We ran r2SCAN+rVV10, from the optical spectrum on BaHf2Se4 in P2/m and found that its intraband plasma frequency is 3.71 eV.
We ran r2SCAN, from the optical spectrum on TaWTe4 in Pmn2_1 and found that its intraband plasma frequency is 2.40 eV.